Computed values

Compound; System; Method; Remark; Result
pristine C54 TiSi2(001); Si atom (bonded to 2 H, and to 2 Si and Ti of the surface) of intact adsorbed SiH2, areal coverage of 0.64 per square nanometer; RPBE ΔSCF on r²SCAN+rVV10 geometries; "its lab check passed, but had no case like this; the thin slab distorts; the surface is metastable, as it has a lower form"; "Si 2p3/2 binding energy (referenced to the Fermi level, calibrated to one measured line) 99.75 eV; Si 2p3/2 CLS relative to the substrate component 0.67 eV"
NH2/H-terminated Si(100)-(2×1) (one of each per dimer, all NH2 on the same side of the dimer row); "surface Si atom (bonded to N and Si, and to 2 O of the adsorbate; 0.9 Å below the adsorbate-free surface's top heavy atom) beside reacted RuO4 (split into ORu (on Si) and 3 × O (on Si)), areal coverage of 0.85 per square nanometer"; r²SCAN ΔSCF on r²SCAN+rVV10 geometries; "its lab check passed, but had no case like this; other products may be lower"; "Si 2p3/2 binding energy (referenced to the vacuum level of the adsorbate-free surface, calibrated to one measured line) 105.48 eV; Si 2p3/2 CLS relative to the substrate component 2.23 eV; Si 2p3/2 core-level shift excluding final-state screening, relative to the same line of the substrate 1.02 eV; core-hole screening contribution to the Si 2p3/2 BE shift relative to the substrate signal 1.21 eV"
hydroxylated monoclinic ZrO2(-111), with 4.5 bridging OH per nm²; Si atom (bonded to 4 H, and to 2 O of the surface) of intact adsorbed SiH4, coverage 0.75 per nm²; HSE06 ΔSCF on r²SCAN+rVV10 geometries; "its lab check passed, but had no case like this; a bond of the surface opens"; Si 2p3/2 binding energy (referenced to the vacuum level of the adsorbate-free surface, calibrated to one measured line) 105.30 eV
pristine (010) facet of Pnma NiSi (smallest lattice constant b); "surface Si atom (bonded to 4 Ni and Si, and to F of the adsorbate; 0.1 Å above the adsorbate-free surface's top heavy atom; one of 2 alike) beside reacted TaF5 (split into F4Ta (on Si) and F (on Si)), areal coverage of 0.89 per square nanometer"; PBEsol ΔSCF on r²SCAN+rVV10 geometries; "its lab check passed, but had no case like this; the thin slab distorts; the surface is metastable, as it has a lower form; other products may be lower"; "Si 2p3/2 binding energy (referenced to the Fermi level, calibrated to one measured line) 100.21 eV; Si 2p3/2 CLS relative to the substrate component 0.45 eV"